Simulation summary

Crystal  Symmetry  Case  Method  Remark  Result
SnH  P42/mmc  -  optB86b-vdW  doubtful: it includes the strain energy of another functional's geometry  formation enthalpy 0.4 eV per atom
PdPtS$_{2}$Se$_{2}$  -  nanosheet  PBE  -  theoretical band gap 1.3 eV